Computed values

When LiNbO3-type ZnGeO3 (space group R3c) is calculated with r²SCAN, the density is 6.52 g/cm³, the energy above competing phases is 81 meV/atom and the cohesive energy is 4.47 eV/atom.
We ran r²SCAN on NiTi2V2N3 (space group P21/m, monoclinic) and found that its density is 6.18 g/cm³, its energy above competing phases is 58 meV/atom and its states at Fermi level is 0.49 per eV per atom.
We ran HSE on VO (space group P63/mmc, hexagonal) and found that its largest atomic moment is 2.15 μB and its magnetisation is 1.17 T.
We ran r²SCAN on WNiRu (space group Ama2, orthorhombic) and found that its density is 14.33 g/cm³, its energy above competing phases is 58 meV/atom, its cohesive energy is 6.30 eV/atom and its states at Fermi level is 0.67 per eV per atom.
We ran r²SCAN on Y2PtAs2 (space group P63mc) and found that its density is 7.82 g/cm³, its energy above competing phases is 32 meV/atom, its cohesive energy is 5.45 eV/atom and its states at Fermi level is 0.14 per eV per atom.
When KCo3Os4O12 (space group Im-3, cubic) is calculated with r²SCAN, the density is 9.28 g/cm³, the energy above competing phases is 120 meV/atom, the cohesive energy is 5.21 eV/atom and the states at Fermi level is 0.21 per eV per atom.
We ran r²SCAN on Co2MnO5(OH) (space group Pnma, orthorhombic) and found that its net moment is 0.21 μB/atom.
We ran r2SCAN+rVV10 on Mn12As3PTe6 (space group Cm) and found that its largest atomic moment is 4.16 μB, its magnetisation is 0.00 T and its lead of parallel spins over the best other order is -401 meV per magnetic atom.
As measured, MgSe (NaCl type (B1), Fm-3m) has a formation enthalpy of -272 kJ/mol (298 K). We ran r²SCAN on MgSe (space group P-43m, cubic) and found that its energy of formation is -1.32 eV/atom.
We ran r2SCAN+rVV10 on Cd2AsSe4F (space group P1) and found that its net moment is 0.00 μB/atom.
When MnBe3AlB (space group R3m) is calculated with r²SCAN, the net moment is 0.00 μB/atom.
When Ti3(CN2)4 (space group P63/mmc) is calculated with r²SCAN (remark: the magnetic order is undecided), the net moment is 0.00 μB/atom.
We ran r²SCAN on LiGa2AsSe2 (space group I-4m2, tetragonal) and found that its bulk modulus is 48 GPa.
When CsRb2I2 (space group P-3m1, trigonal) is calculated with rev-vdW-DF2, the net moment is 0.00 μB/atom.
When PbTiO2 (space group Cmcm, orthorhombic) (no spin) is calculated with r2SCAN+U+rVV10, the energy of formation is -2.40 eV/atom.
We ran r²SCAN on LaCoB4 (space group Pbam, orthorhombic) (remark: the magnetic order is undecided) and found that its net moment is 0.17 μB/atom.